{"compound": "SrInON", "space_group": "P63mc", "method": "HSE06 hybrid DFT", "theoretical Eg (direct) [eV]": 1.84}
{"compound": "ZnRhSb", "space_group": "F-43m, no. 216", "method": "r2SCAN+rVV10", "density [g/cm3]": 8.69, "decomposition energy ΔEd (compound minus competing phases) [meV atom⁻¹]": 122, "cohesive energy of the solid [eV atom⁻¹]": 3.78, "total density of states (TDOS) at EF [per eV per atom]": 0.48}
{"compound": "potassium Kurrol's salt (KPO3)", "method": "r2SCAN meta-GGA", "E_form [eV atom⁻¹]": -2.45, "measured": "formation enthalpy = -1246 kJ/mol (monoclinic)"}
{"compound": "WNbLiO6", "space_group": "R3, no. 146", "method": "HSE06 hybrid DFT", "theoretical Eg (direct) [eV]": 4.49}
{"compound": "MgNaCl3", "space_group": "R3c, no. 161", "method": "r2SCAN+rVV10", "V/N [Å^3/atom]": 21.9}
{"compound": "HgNa2O2", "space_group": "I4/mmm, no. 139", "method": "r2SCAN+rVV10", "Brillouin figure (n⁷p²/ρv)_max [10⁻⁹ m² s/kg]": 264, "dn_avg/dP [10⁻³ per GPa]": 10.38, "maximum stress-optic constant C [per TPa]": 12.44, "largest longitudinal-mode acousto-optic figure of merit [10⁻¹⁵ s³/kg]": 14.43}
{"compound": "LiBF4", "space_group": "I-4, no. 82", "method": "r2SCAN meta-GGA", "density [g/cm3]": 1.77, "decomposition energy ΔEd (compound minus competing phases) [meV atom⁻¹]": 14, "cohesive energy of the solid [eV atom⁻¹]": 5.04, "measured": "LiBF4 (orthorhombic): density = 1.967 g/cm³"}
{"compound": "HgBa2", "space_group": "I4/mmm, no. 139", "method": "phonons alone in r2SCAN, at 300 K", "electron λ_mfp (300 K, r2SCAN) [nm]": 5.4}
{"compound": "ThLa4", "space_group": "R-3m, no. 166", "method": "r2SCAN+rVV10", "E_form [eV atom⁻¹]": 0.01}
{"compound": "ordered GeTe0.8Se0.2", "space_group": "R3m, no. 160", "method": "r2SCAN+D4", "CBM effective mass [m0]": 0.20}
{"compound": "Sr2Si5N8", "space_group": "Pmn21, no. 31", "method": "r2SCAN meta-GGA", "E_form [eV atom⁻¹]": -1.39}
{"compound": "ordered In0.5Ga0.5S", "space_group": "P-1, no. 2", "method": "r2SCAN meta-GGA", "minimum directional electron effective mass [m0]": 0.26, "largest principal value of the conduction-band effective mass tensor [m0]": 0.58, "electron density-of-states effective mass [m0]": 0.40, "energy separation to the next conduction band at the CBM [eV]": 0.20, "smallest vertical gap to the next band up among states near the conduction band edge [eV]": 0.14, "smallest principal effective mass of holes [m0]": 0.16}
{"compound": "HoCuSnCl6", "space_group": "R3", "method": "DFT (PBEsol)", "remark": "4f moments left out", "net magnetic moment μ [Bohr magnetons per atom]": 0.00}
{"compound": "GaPt2Li", "space_group": "Fm-3m, no. 225", "method": "r2SCAN meta-GGA", "V/N [Å^3/atom]": 13.5}
{"compound": "PtAu2Br6", "space_group": "P-31m", "method": "rev-vdW-DF2", "V/N [Å^3/atom]": 25.7}
{"compound": "NaPdH2", "space_group": "R-3m", "method": "r2SCAN meta-GGA", "E_form [eV atom⁻¹]": -0.14}
{"compound": "BeTc2Ta", "space_group": "Fm-3m, no. 225", "method": "time-dependent LDA", "energy loss at the strongest EEL peak by time-dependent density functional theory [eV]": 24.7}
{"compound": "In3AlSe5S", "space_group": "Pm", "method": "r2SCAN+rVV10", "V/N [Å^3/atom]": 25.8}
{"compound": "AgHoSb2", "space_group": "P4/nmm, no. 129", "method": "r2SCAN+rVV10", "intraband plasma frequency maximised over crystal directions [eV]": 5.61, "plasma frequency anisotropy (ωp,max − ωp,min) [eV]": 3.33}
{"compound": "AlBaGeF", "space_group": "P3m1, no. 156", "method": "an independent-particle absorption spectrum (r2SCAN+rVV10, shifted to HSE06's gap)", "birefringence (λ = 589 nm)": 1.876, "optical constant n at 589 nm": 4.27, "theoretical absorption onset offset E_onset − Eg [eV]": 0.82}
{"compound": "CaSc2O4", "space_group": "Pnma", "method": "HSE06 hybrid DFT", "E_form [eV atom⁻¹]": -3.53}
{"compound": "ullmannite-type IrBiTe", "method": "r2SCAN meta-GGA", "CBM effective mass [m0]": 0.30}
{"compound": "Th2YSb2Te", "space_group": "P3m1, no. 156", "method": "r2SCAN meta-GGA", "V/N [Å^3/atom]": 31.4}
{"compound": "Tl3Sb", "space_group": "R-3c, no. 167", "method": "r2SCAN meta-GGA", "density [g/cm3]": 9.85, "cohesive energy of the solid [eV atom⁻¹]": 2.21, "total density of states (TDOS) at EF [per eV per atom]": 0.46}
{"compound": "PdMo2O7", "space_group": "P1", "method": "the Bethe-Salpeter equation (on r2SCAN's bands)", "Bethe-Salpeter binding energy Eb of the first singlet exciton [eV]": 1.644, "E(first bright exciton) − E(S1) [meV]": 394, "total oscillator strength per unit volume of the lowest-energy bright exciton [per nm³]": 0.13, "lowest bright exciton oscillator strength for optimally polarised light [per nm³]": 0.4, "ΔEST [meV]": 404.5}
{"compound": "LiAs", "space_group": "P212121", "method": "r2SCAN meta-GGA", "electron density-of-states effective mass [m0]": 0.89, "minimum directional electron effective mass [m0]": 0.54, "largest principal value of the conduction-band effective mass tensor [m0]": 0.87, "energy separation to the next conduction band at the CBM [eV]": 0.31, "DOS effective mass md* for holes [m0]": 1.20, "smallest principal effective mass of holes [m0]": 0.50}
{"compound": "BeBaRbF5", "space_group": "P3m1, no. 156", "method": "r2SCAN meta-GGA", "remark": "without LO-TO splitting", "highest-frequency Γ mode without LO–TO splitting [cm-1]": 897}
{"compound": "IrMg2BaH8", "space_group": "R-3m, no. 166", "method": "r2SCAN+rVV10", "net magnetic moment μ [Bohr magnetons per atom]": 0.00}
{"compound": "Cs2SnGeBr6", "space_group": "Amm2", "method": "r2SCAN+rVV10", "V/N [Å^3/atom]": 36.7}
{"compound": "PbAg4SI4", "space_group": "P63mc, no. 186", "method": "r2SCAN meta-GGA", "V/N [Å^3/atom]": 33.9}
{"compound": "ReLi5O6", "space_group": "C2/m, no. 12", "method": "r2SCAN, averaged at 300 K", "average hole effective mass [m0]": 2.81}
{"compound": "TaO2I2", "space_group": "I4/mmm", "method": "DFT (PBE)", "V/N [Å^3/atom]": 29.1}